Calculated properties

- α-cristobalite SiO2(101) surface with 4.9 single silanol groups per nm², band of the torsion of OH bonded to Si (one mode per cell) at the reacting site after the step Hf-O-H* + TiCl4 → Hf-O-TiCl3* + HCl (earlier: HfCl4 binds at O-H and loses Cl as HCl, then H2O replaces the grafted group's Cl with OH, releasing HCl (three times)), 1.6 nm² supercell: rev-vdW-DF2 (remark: such values missed their lab check in r2SCAN+rVV10; the product may have lower forms; less sure, as it couples to atoms that were held) wave number (harmonic) 513 cm-1
- gaseous Mg(EtCp)(OH), name: (ethylcyclopentadienyl)(hydroxo)magnesium: binary-encounter-Bethe (BEB) theory on Hartree-Fock orbitals with an ωB97M-V threshold (remark: not checked against measurements) Maxwell-averaged electron ionisation rate coefficient ⟨σv⟩ at Te = 2 eV 7.2e-16 m³/s, Maxwell-averaged electron ionisation rate coefficient ⟨σv⟩ at Te = 3 eV 4.8e-15 m³/s, Maxwell-averaged electron ionisation rate coefficient ⟨σv⟩ at Te = 5 eV 2.8e-14 m³/s, Maxwell-averaged electron ionisation rate coefficient ⟨σv⟩ at Te = 10 eV 1.4e-13 m³/s
- am-InGaZnO4, In atom (with a share of the trapped electrons; neighbours O at 2.21, 2.25, 2.26 and 2.28 Å; nearest metal In at 2.83 Å; 1.59 Å from the defect) at an O vacancy with one H 3.5 Å away (charge -1; as H on metal; the missing O was bonded to 3 In and 1 Ga; the metals nearest to the vacant site are In at 1.6 Å, In at 1.8 Å, In at 2.2 Å, Zn at 3.5 Å and Ga at 3.6 Å): LAK on r2SCAN geometries (remark: such values missed their lab check, which had only other elements; a learned potential made the glass; metals trap two of the electrons, and in HSE06 such forms are almost never as stable as charge +1) ¹¹⁵In quadrupole coupling C_Q (eQV_zz/h) -219 MHz, asymmetry parameter η of the electric field gradient tensor 0.42
- the reaction NO* → N* + O* on Sc/Si-terminated ScSi(010) (axes c < a < b): harmonic transition-state theory on r2SCAN+rVV10//rev-vdW-DF2 (remark: the same calculation in rev-vdW-DF2 missed its lab check on barriers) common logarithm of the rate constant of the back reaction in s⁻¹ per site, at 300 °C and unit coverages -8.6
- ferroelectric LiTaO3, vanadium-for-Li substitution: DD-RSH-CAM (remark: a charge may not be stable; less sure for a partly filled d or f shell; this method missed its lab check) trap level Et − Ev (1+/0) 6.08 eV, trap depth Ec − Et (1+/0) 0.46 eV
- near-interfacial V_Si center in a HfO2-on-Si(001) stack, 8.5 Å into the Si from interface 2, the lower (001) face of Si against HfO2, at a site bonded to 4 Si: HSE06 hybrid DFT (remark: one site in one model; this method missed its lab check; includes rebonding) vertical (Franck–Condon) transition level from charge state 0 to -1, above EV of Si 1.13 eV, lattice relaxation energy following the vertical 0 → -1 transition 0.36 eV, vertical (Franck–Condon) transition level from charge state -1 to 0, above EV of Si 0.50 eV, lattice relaxation energy following the vertical -1 → 0 transition 0.28 eV, offset ΔQ of the potential energy minima in the configuration coordinate diagram, 0/-1 7.8 amu^½ Å
- wurtzite BeO (P63mc), Ti migration by the vacancy mechanism, path: the lowest for long-range travel within one plane, on Be's site, paired with a vacancy of Be, charge 0: HSE06 hybrid DFT (remark: a rival form or path lies close; not checked against measurements) volume of migration, defined as +∂Em/∂p 3.9 Å³, biaxial strain sensitivity of the activation energy for migration, (001) plane, tension positive -231 meV/%, minimum strain derivative of the migration barrier over orientations, uniaxial stress along [100] (tensile strain positive) -158 meV/%, maximum strain derivative of the migration barrier over orientations, uniaxial stress along [100] (tensile strain positive) -7 meV/%
- amorphous InGaO_x (In/Ga = 1/1), In atom (with a share of the trapped electrons; neighbours O at 2.08, 2.10, 2.15 and 2.20 Å; nearest metal In at 2.77 Å; 2.77 Å from the defect) at interstitial H (charge -1; as a hydroxyl; nearest metals Ga at 2.5 Å, In at 2.5 Å, In at 2.7 Å, In at 2.7 Å and In at 2.8 Å): r2SCAN meta-GGA (remark: such values missed their lab check, which had only other elements; a learned potential made the glass; it may ionize in a larger cell; metals trap two of the electrons, and in HSE06 such forms are almost never as stable as charge +1; includes a lasting rearrangement of the glass) ¹¹⁵In quadrupole coupling C_Q (eQV_zz/h) -259 MHz, asymmetry parameter η of the electric field gradient tensor 0.83
- nitrided SiO2 on the polar faces of 4H-SiC, Si atom (bonded to 3 O at 1.65 to 1.69 Å and 1 Si at 2.56 Å; 1.4 Å from the defect's centre; 5.6 Å into the amorphous SiO2 from the interface at the Si face (0001) of 4H-SiC) at an O vacancy (charge 0; 5.4 Å into the amorphous SiO2 from the interface at the C face (000-1) of 4H-SiC) in a stack: HSE06 ΔSCF (remark: atoms' shifts narrowly missed their lab check; one small model of the interface; the frozen core made Si's shifts 12% too large in test molecules; includes this model's interface dipole) Si 2p CLS vs. the mean BE inside defect-free 4H-SiC 2.54 eV
- amorphous InZnO_x (In/Zn = 1/3), Zn atom (with a share of the trapped electrons; neighbours O at 1.92, 1.95 and 2.33 Å; nearest metal In at 2.51 Å; 2.68 Å from the defect) at interstitial H (charge -1; as a hydroxyl; nearest metals Zn at 2.5 Å, Zn at 2.6 Å, Zn at 2.7 Å, Zn at 2.7 Å and In at 2.9 Å): r2SCAN meta-GGA (remark: a learned potential made the glass; it may ionize in a larger cell; metals trap two of the electrons, and in HSE06 such forms are almost never as stable as charge +1; includes a lasting rearrangement of the glass) excess s-electron population in the atomic sphere over that of the same atom in the absence of the defect 0.07
- Si-I, substitutional Pt adjacent to C in an interstitial position, N↑ − N↓ equivalent to 0 μB at q = 0 and 1 μB at q = -1, higher-lying local minimum at q = 0: r2SCAN meta-GGA (remark: the same atoms are lower as another defect; this method missed its lab check) trap level Et − Ev (0/1-) 0.34 eV, trap depth Ec − Et (0/1-) 0.43 eV
- interstitial H near the interface of nitrided SiO2 on Si0.75Ge0.25(110) strained to Si, distance to interface 2 = 5.1 Å, in a-SiO2, CN(O) = 1 at q = +1, CN(Si) = 1 at q = -1: HSE06 hybrid DFT (remark: one site in one model; one charge is only metastable; its depth differs with its charge; this method missed its lab check; includes rebonding) offset ΔQ of the potential energy minima in the configuration coordinate diagram, +1/0 4.9 amu^½ Å